At the r2SCAN level, LiMgPS₄ (space group I4̄, No. 82) shows a net magnetization of 0.00 μB per atom.
According to r2SCAN, LiNbN₂ (space group P6₃/mmc, No. 194) has a net magnetization of 0.00 μB per atom.
At the r2SCAN+rVV10 level, Tl₃AsTe₃ (space group R3m, No. 160) shows a net magnetization of 0.00 μB per atom.
At the r2SCAN level, BaCa₃Zr₄O₁₂ (space group R3, No. 146) shows a net magnetization of 0.00 μB per atom.
According to HSE06, Ta₂Pd₂GaAl (space group P4̄m2, No. 115) has a net magnetization of 0.00 μB per atom.
At the r2SCAN+rVV10 level, Hf3InH2 (space group Ama2) shows a net magnetization of 0.00 μB per atom.
According to optB86b-vdW, MoOBr₂ (space group C2/m, No. 12) has a net magnetization of 0.00 μB per atom.
According to r2SCAN, Pb₂(C₂O₄)Br₂ (space group C2/m, No. 12) has a net magnetization of 0.00 μB per atom.
At the r2SCAN+rVV10 level, KAgO (space group Cmme, No. 67) shows a net magnetization of 0.00 μB per atom.
According to r2SCAN, Si₅N₇ (space group P6̄, No. 174) has a net magnetization of 0.00 μB per atom.
According to r2SCAN, LiAlF₄ (space group F4̄3m, No. 216) has a net magnetization of 0.00 μB per atom.
At the r2SCAN level, Mg₂Pt₂SnSb (space group R3m, No. 160) shows a net magnetization of 0.00 μB per atom.
At the r2SCAN level, Ti3C2N (space group P63/mmc) shows a net magnetization of 0.00 μB per atom.
At the r2SCAN level, NaNbO₂F₂ (space group P2₁/c, No. 14) shows a net magnetization of 0.00 μB per atom.
According to PBEsol, Sr₂PtGaGe₂ (space group P6̄m2, No. 187) has a net magnetization of 0.00 μB per atom.
According to r2SCAN, LiGaTiO₄ (space group Imma, No. 74) has a net magnetization of 0.00 μB per atom.
At the PBEsol level, NaFe₂As₂ (space group I4/mmm, No. 139) shows a net magnetization of 0.00 μB per atom.
According to HSE06, LiBa₂AgH₆ (space group P4/mmm, No. 123) has a net magnetization of 0.00 μB per atom.
At the r2SCAN+rVV10 level, NaLuOsH₆ (space group F4̄3m, No. 216) shows a net magnetization of 0.00 μB per atom.
At the vdW-DF-cx level, PtTe2 (space group P-3m1) shows a net magnetization of 0.00 μB per atom.
At the r2SCAN level, shandite Ni₃Pb₂S₂ shows a net magnetization of 0.00 μB per atom.
According to r2SCAN+rVV10, Rb₂(N₃)I (space group I4/mmm, No. 139) has a net magnetization of 0.00 μB per atom.
According to r2SCAN, CuBeScS₃ (space group R3m, No. 160) has a net magnetization of 0.00 μB per atom.
According to PBE, MgH (space group Fm3̄m, No. 225) has a net magnetization of 0.00 μB per atom.